First-principles data

Q: What does DFT-PBEsol give for K4CuAgP2 in C2/m (+0.5% biaxial strain in the (100) plane)?
A: The reciprocal of the direction-averaged inverse hole effective mass is 1.837 m_e, the strain-induced change in total energy is 0.116 meV atom⁻¹ and the direction-averaged in-plane stress σip (positive for tension) is 0.205 GPa.

Q: What does DFT-PBE give for ZrPbO3 in I4/m, No. 87 (at the lattice parameters of PbTiO3)?
A: The reciprocal of the direction-averaged inverse hole effective mass is 1.187 m_e.

Task: estimate the DFT-PBEsol result for RuOsAs4 in P2/m, No. 10 (remark: doubtful).
Answer: reciprocal of the direction-averaged inverse hole effective mass 0.849 m_e

Task: estimate the DFT-PBE result for AgSbTi2O6 in R3.
Answer: reciprocal of the direction-averaged inverse hole effective mass 1.542 m_e

Q: What does PBEsol+D3(BJ) give for ordered Mg0.5Hg0.5S in P-4m2, No. 115?
A: The reciprocal of the direction-averaged inverse hole effective mass is 0.358 m_e.

Q: What does DFT-r2SCAN give for SiGe in P3m1 (+2% biaxial strain in the (10-10) plane, other dimensions held)?
A: The reciprocal of the direction-averaged inverse hole effective mass is 0.124 m_e, the strain-induced change in total energy is 10.89 meV atom⁻¹ and the direction-averaged in-plane stress σip (positive for tension) is 3.901 GPa.

Q: What does DFT-PBEsol give for Sn2ZrCa3O9 in Cmmm, No. 65 (at the lattice parameters of Pb3ZrSn2O9) (remark: doubtful)?
A: The reciprocal of the direction-averaged inverse hole effective mass is 1.202 m_e.

Task: estimate the rVV10 result for ZrSnS4 in P3m1, No. 156.
Answer: reciprocal of the direction-averaged inverse hole effective mass 0.839 m_e

Q: What does DFT-r2SCAN give for ordered Cd0.75Zn0.25Se in Pm, No. 6 (ε_[100] = +2.4%, uniaxial)?
A: The reciprocal of the direction-averaged inverse hole effective mass is 0.286 m_e, the strain-induced change in total energy is 3.217 meV atom⁻¹ and the axial stress under uniaxial loading (tensile positive) is 1.686 GPa.

Task: estimate the DFT-PBE result for cubic TaBiBa2O6 in Fm-3m, No. 225 (ε_[001] = -0.75%, uniaxial).
Answer: reciprocal of the direction-averaged inverse hole effective mass 0.365 m_e, strain-induced change in total energy 0.727 meV atom⁻¹ and axial stress under uniaxial loading (tensile positive) -1.744 GPa

Q: What does DFT-PBE give for NbScBa2O6 in Pmm2, No. 25 (+2.4% (010) biaxial strain, out-of-plane dimension fixed)?
A: The reciprocal of the direction-averaged inverse hole effective mass is 1.694 m_e.

Q: What does GLLB-SC give for SnCl4 in P2/c, No. 13 (remark: doubtful)?
A: The reciprocal of the direction-averaged inverse hole effective mass is 2.471 m_e.

Task: estimate the DFT-PBE result for ordered Hf0.5Zr0.25Ti0.25O2 in Cm, No. 8 (ε_[001] = +3%, uniaxial).
Answer: reciprocal of the direction-averaged inverse hole effective mass 2.679 m_e

Q: What does DFT-PBEsol give for Nb2MgO6 in P42/mnm, No. 136?
A: The reciprocal of the direction-averaged inverse hole effective mass is 1.991 m_e.

Task: estimate the PBE+D3(BJ) result for 1T-HfS2 in P-3m1, No. 164 (+2.25% shear, axes [1-100] and [0001]).
Answer: reciprocal of the direction-averaged inverse hole effective mass 0.645 m_e, strain-induced change in total energy 0.408 meV atom⁻¹ and shearing stress (τ) 0.262 GPa

Q: What does RPBE give for NaCuO in I4/mmm?
A: The reciprocal of the direction-averaged inverse hole effective mass is 3.500 m_e.